DFT results

Compound, Space group, Functional, C44 [GPa], Poisson's ratio from the Hill-averaged bulk and shear moduli, vL (polycrystal) [km/s], S-wave velocity of the polycrystalline material [km/s], θD^el [K]
tetragonal MgY2CrB, "P4/mmm, No. 123", MACE-MPA-0 (machine-learned potential), 32.94, 0.279, 4.888, 2.708, 323.1
trigonal HfTiNbN3, "P3m1, No. 156", MACE-MPA-0 (machine-learned potential), 162.1, 0.300, 6.851, 3.664, 551.8
tetragonal Nb5Ir4Rh, "P4/mmm, No. 123", PET-MAD-S 1.6 (machine-learned potential), 85.34, 0.354, 4.847, 2.306, 306.9
tetragonal Cd2Zn3S4Se, "I-4m2, No. 119", MACE-MPA-0 (machine-learned potential), 32.56, 0.321, 4.471, 2.296, 268.4